Task: estimate the DFT-r2SCAN result for HfTiAuN (Cmcm).
Answer: Im ε_inter at ħω = 3 eV 14 and Im ε_inter at ħω = 5 eV 8.8

Q: What does DFT-r2SCAN give for NiPd3Ge4 (Pm)?
A: The Im ε_inter at ħω = 0.5 eV is 58, the Im ε_inter at ħω = 0.75 eV is 32, the Im ε_inter at ħω = 1 eV is 25, the Im ε_inter at ħω = 1.25 eV is 25, the Im ε_inter at ħω = 1.5 eV is 23 and the Im ε_inter at ħω = 2 eV is 23.

Q: What does DFT-r2SCAN give for NiPdZn4 (C2/m)?
A: The Im ε_inter at ħω = 0.5 eV is 53, the Im ε_inter at ħω = 0.75 eV is 29, the Im ε_inter at ħω = 1 eV is 15, the Im ε_inter at ħω = 1.25 eV is 11, the Im ε_inter at ħω = 1.5 eV is 10 and the Im ε_inter at ħω = 2 eV is 13.

Task: estimate the DFT-r2SCAN result for Li8La7Ge10 (Cmmm).
Answer: Im ε_inter at ħω = 0.5 eV 28, Im ε_inter at ħω = 0.75 eV 18, Im ε_inter at ħω = 1 eV 13, Im ε_inter at ħω = 1.25 eV 13, Im ε_inter at ħω = 1.5 eV 13 and Im ε_inter at ħω = 2 eV 17

Task: estimate the DFT-r2SCAN result for Ti6AlC4 (Cmcm).
Answer: Im ε_inter at ħω = 0.5 eV 28, Im ε_inter at ħω = 0.75 eV 30, Im ε_inter at ħω = 1 eV 26, Im ε_inter at ħω = 1.25 eV 23, Im ε_inter at ħω = 1.5 eV 19 and Im ε_inter at ħω = 2 eV 18

Q: What does DFT-r2SCAN give for Sr3LaAg4 (P4/mmm)?
A: The Im ε_inter at ħω = 3 eV is 6.8 and the Im ε_inter at ħω = 5 eV is 4.0.

Task: estimate the DFT-r2SCAN result for Rh2Se3 (P-31c).
Answer: Im ε_inter at ħω = 3 eV 13 and Im ε_inter at ħω = 5 eV 6.1

Task: estimate the DFT-r2SCAN result for La3Ag2Au (P4/mmm).
Answer: Im ε_inter at ħω = 3 eV 5.9 and Im ε_inter at ħω = 5 eV 8.2

Task: estimate the DFT-r2SCAN result for ZrTi2ZnN (P4/mmm).
Answer: Im ε_inter at ħω = 0.5 eV 32, Im ε_inter at ħω = 0.75 eV 25, Im ε_inter at ħω = 1 eV 24, Im ε_inter at ħω = 1.25 eV 24, Im ε_inter at ħω = 1.5 eV 22 and Im ε_inter at ħω = 2 eV 22

Q: What does DFT-r2SCAN give for BaRhSnGe (P4/nmm)?
A: The Im ε_inter at ħω = 0.5 eV is 14, the Im ε_inter at ħω = 0.75 eV is 16, the Im ε_inter at ħω = 1 eV is 18, the Im ε_inter at ħω = 1.25 eV is 21, the Im ε_inter at ħω = 1.5 eV is 20 and the Im ε_inter at ħω = 2 eV is 12.

Task: estimate the DFT-r2SCAN result for ScHfZr2As4 (P2/m).
Answer: Im ε_inter at ħω = 3 eV 10 and Im ε_inter at ħω = 5 eV 11

Q: What does DFT-r2SCAN give for La4CoRu (P21/c)?
A: The Im ε_inter at ħω = 3 eV is 15 and the Im ε_inter at ħω = 5 eV is 4.8.

Task: estimate the DFT-r2SCAN result for RhPdCuAl (F-43m).
Answer: Im ε_inter at ħω = 3 eV 11 and Im ε_inter at ħω = 5 eV 4.8

Q: What does DFT-r2SCAN give for Pd2ZnSi (Cmcm)?
A: The Im ε_inter at ħω = 0.5 eV is 42, the Im ε_inter at ħω = 0.75 eV is 49, the Im ε_inter at ħω = 1 eV is 41, the Im ε_inter at ħω = 1.25 eV is 24, the Im ε_inter at ħω = 1.5 eV is 19 and the Im ε_inter at ħω = 2 eV is 20.

Q: What does DFT-r2SCAN give for Sr5Zn4Al (P4/mmm)?
A: The Im ε_inter at ħω = 3 eV is 4.1 and the Im ε_inter at ħω = 5 eV is 4.8.

Q: What does DFT-r2SCAN give for ScHfRhPd (F-43m)?
A: The Im ε_inter at ħω = 3 eV is 6.9 and the Im ε_inter at ħω = 5 eV is 15.

Task: estimate the DFT-r2SCAN result for CaYPtZn (Amm2).
Answer: Im ε_inter at ħω = 3 eV 7.1 and Im ε_inter at ħω = 5 eV 4.6

Task: estimate the DFT-r2SCAN result for Nb2MoB2 (P4/mbm).
Answer: Im ε_inter at ħω = 3 eV 22 and Im ε_inter at ħω = 5 eV 14

Task: estimate the DFT-r2SCAN result for Hf6CoBi2 (P-62m).
Answer: Im ε_inter at ħω = 3 eV 14 and Im ε_inter at ħω = 5 eV 12

Task: estimate the DFT-r2SCAN result for Y3Mg3C (Fd-3m).
Answer: Im ε_inter at ħω = 3 eV 8.4 and Im ε_inter at ħω = 5 eV 4.5

Task: estimate the DFT-r2SCAN result for CaMg2Ge2 (P4/nmm).
Answer: Im ε_inter at ħω = 0.5 eV 16, Im ε_inter at ħω = 0.75 eV 9.6, Im ε_inter at ħω = 1 eV 6.5, Im ε_inter at ħω = 1.25 eV 4.4, Im ε_inter at ħω = 1.5 eV 3.6 and Im ε_inter at ħω = 2 eV 11

Q: What does DFT-r2SCAN give for BaCu2Ga2 (I4/mmm)?
A: The Im ε_inter at ħω = 0.5 eV is 18, the Im ε_inter at ħω = 0.75 eV is 16, the Im ε_inter at ħω = 1 eV is 17, the Im ε_inter at ħω = 1.25 eV is 23, the Im ε_inter at ħω = 1.5 eV is 31 and the Im ε_inter at ħω = 2 eV is 14.

Task: estimate the DFT-r2SCAN result for Y4Ni2AlGe4 (C2/m).
Answer: Im ε_inter at ħω = 0.5 eV 26, Im ε_inter at ħω = 0.75 eV 21, Im ε_inter at ħω = 1 eV 25, Im ε_inter at ħω = 1.25 eV 22, Im ε_inter at ħω = 1.5 eV 21 and Im ε_inter at ħω = 2 eV 22

Task: estimate the DFT-r2SCAN result for Y2CoRuSi2 (P-4m2).
Answer: Im ε_inter at ħω = 0.5 eV 35, Im ε_inter at ħω = 0.75 eV 37, Im ε_inter at ħω = 1 eV 34, Im ε_inter at ħω = 1.25 eV 26, Im ε_inter at ħω = 1.5 eV 20 and Im ε_inter at ħω = 2 eV 14